DFT results

The band of the O-H stretch of OH bonded to Si (4 modes per cell) on (101)-oriented alpha-cristobalite SiO2 with 4.9 Q3 Si-OH surface sites per nm² (1.6 nm² cell) was studied in rev-vdW-DF2 (remark: not checked against measurements), where its infrared intensity (per cell, field normal to the surface) equals 10 km/mol. The band of the torsion of SiH2 bonded to Si (mixed with the motion of the slab's own bonds; the lower in wavenumber of 2 such; one mode per cell) at the reacting site after the step Si2H6(g) → Si2H5* + H* (at the two atoms of one dimer (bare Si and bare Ge)) on bare silicon (001) surface with a 2×1 reconstruction (2.4 nm² cell) was studied in PBEsol (remark: not checked against measurements; the product may have lower forms; less sure, as it couples to atoms that were held), where its infrared intensity (per cell, field normal to the surface) equals 0.1 km/mol. The band of the scissor of NH2 bonded to Si (3 modes per cell) at the reacting site after the step N-H* + Hf(MeCp)2Me(OMe) → N-Hf(MeCp)2(OMe)* + CH4 on β-Si3N4(0001) with NH2 and NH coverages of 6.0 and 6.0 nm⁻² (1.5 nm² cell) was studied in PBEsol (remark: not checked against measurements; the product may have lower forms), where its infrared intensity (per cell, field normal to the surface) equals 67 km/mol. The band of the bend of OH bonded to Hf (one mode per cell) at the reacting site before the step OH* + EtSH → SEt* + H2O on OH-covered monoclinic HfO2(-111) (2.3 terminal OH nm⁻², 2.3 bridging OH nm⁻²) (1.3 nm² cell) was studied in r2SCAN+rVV10 (remark: not checked against measurements), where its infrared intensity (per cell, field normal to the surface) equals 26 km/mol.